Computed values

When RbTl2BiBr6 (R3) is calculated with r2SCAN+rVV10, the V/N is 38.6 Å³/atom.

When Ni12CuZn3 (P4/mmm) is calculated with DFT (r2SCAN), the V/N is 10.9 Å³/atom.